Simulation summary

Compound & Symmetry & Case & Theory & Remark & Result \\
\hline
Mg$_{2}$GeO$_{4}$ (magnesium orthogermanate) & Imma & Nb$_{\mathrm{Ge}}$ center, 1 of 4 replaced & BLYP & - & cell spin magnetic moment 0.924 Bohr magnetons; largest single-site spin moment (m$_{max}$) 0.725 Bohr magnetons \\
Fe$_{5}$B$_{2}$ & Cmmm & - & r2SCAN meta-GGA & - & net magnetic moment μ 1.74 μ_B/atom \\
Sr$_{2}$PdCuAs$_{2}$ & Amm2 & - & DFT (PBEsol) & - & electronic density of states near the Fermi level (within about 0.4 eV) 0.317 states/eV per atom \\
wurtzite magnesium sulfide & - & (11$\bar{2}$0) facet, 10.1 Å slab & HSEsol & - & calculated direct gap E$_{g}$,dir 4.421 eV \\
K$_{2}$AsHF$_{6}$ & P1 & - & HSE06 hybrid DFT & - & cell parameter a 4.839 Å; unit cell dimension b 6.445 Å; unit-cell parameter c 6.988 Å \\
ordered SiSe$_{0.5}$S$_{0.5}$ & C2 & - & r2SCAN+rVV10 & - & mixing enthalpy with respect to C2/m SiS and C2/m SiSe 0.237 meV per atom \\
Mg2TaN3 & C2/m & (010) surface, 9.2 Å film & HSE06 hybrid DFT & - & ionization potential (IP) 5.07 eV \\
Zr$_{3}$AlS & Cmcm & Hf$_{\mathrm{Zr}}$ center (15-fold site), 1 of 18 replaced & r2SCAN+SOC & doubtful: it includes the strain energy of another functional's geometry & substitution energy 0.26 eV \\
Ir$_{2}$Ni$_{5}$Ga & Fmmm & (110) facet, 4.2 Å slab & DFT (PBEsol) & - & electronic density of states near the Fermi level (within about 0.2 eV) 1.584 states/eV per atom; spin polarization P close to the Fermi level -17.28 %; largest single-site spin moment (m$_{max}$) 0.479 Bohr magnetons \\
Sn3SiO8 & P2/m & - & DFT (PBEsol) & - & highest zone-center phonon frequency of the computed cell 834.5 1/cm \\
IrPt$_{4}$Ni$_{5}$ & P4/mmm & (110) facet, 7.6 Å slab & DFT (PBEsol) & - & work function φ 5.41 eV \\
NbNiSi & Pnma & (001) surface, 10.5 Å film & DFT (PBEsol) & - & work function φ 4.19 eV \\
VCrIrSi & F$\bar{4}$3m & (110) facet, 6.2 Å slab & r2SCAN meta-GGA & doubtful & electronic density of states near the Fermi level (within about 0.2 eV) 0.537 states/eV per atom; spin polarization P close to the Fermi level -27.58 %; largest single-site spin moment (m$_{max}$) 3.305 Bohr magnetons \\
MnFe$_{8}$Co$_{3}$Ni$_{4}$ & P4mm & Ge$_{\mathrm{Ni}}$ center (site 4 of 4), doped with 25% germanium & r2SCAN meta-GGA & doubtful & cell spin magnetic moment 30.77 Bohr magnetons \\
ordered Hf$_{2}$Zr$_{0.5}$Ti$_{0.5}$N & C2/m & - & DFT (PBEsol) & - & electronic density of states near the Fermi level (within about 0.4 eV) 0.627 states/eV per atom; mixing enthalpy with respect to Immm Hf$_{2}$TiN and Immm Hf$_{2}$ZrN 18.41 meV per atom \\
ZrTiSn & I4/mmm & - & r2SCAN meta-GGA & - & electronic density of states near the Fermi level (within about 0.2 eV) 0.582 states/eV per atom; spin polarization P close to the Fermi level -14.66 %; largest single-site spin moment (m$_{max}$) 0.979 Bohr magnetons \\
NaGaAs & C2/m & (001) facet, 21.3 Å slab & LAK & doubtful: it includes the strain energy of another functional's geometry & surface formation energy 0.26 J m-2 \\
BaIrSbO$_{6}$ & P312 & (11$\bar{2}$0) facet, 8.0 Å slab & PBEsol+SOC & - & net magnetic moment μ 0.05 μ_B/atom \\
Zn$_{2}$SiO$_{4}$ (zinc silicate) & I$\bar{4}$2m & (101) facet, 4.0 Å slab & DFT-LDA & - & ionization potential (IP) 7.17 eV \\
K6ZnCdH10 & I-42m & - & PBEsol+D3 & - & directionally averaged hole effective mass (harmonic mean) 1.633 mₑ; mixing enthalpy with respect to I4/mcm K$_{3}$ZnH$_{5}$ and I4/mcm K$_{3}$CdH$_{5}$ 1.849 meV per atom \\
SrCa$_{3}$Pt$_{2}$Pd & R3m & - & r2SCAN meta-GGA & - & electronic density of states near the Fermi level (within about 0.4 eV) 0.302 states/eV per atom; Hill-averaged shear modulus G$_{H}$ 23.72 GPa; Hill Young's modulus E$_{H}$ 61.71 GPa; mixing enthalpy with respect to R$\bar{3}$m Ca$_{4}$Pt$_{2}$Pd and R$\bar{3}$m Sr$_{4}$Pt$_{2}$Pd 4.080 meV per atom; ν$_{VRH}$ 0.301; longitudinal wave velocity of the polycrystalline aggregate 3.530 km/s \\
SrGe2P2 & R-3m & sheet, 1 layer & rVV10 & - & ionization potential (IP) 4.66 eV \\
CsKZn2As2 & P-3m1 & - & PET-MAD-S 1.6 (machine-learned potential) & - & ΔE$_{f}$ -0.60 eV atom⁻¹ \\
Y3Si & Pnma & (010) surface, 13.6 Å film & r2SCAN meta-GGA & - & work function φ 2.99 eV \\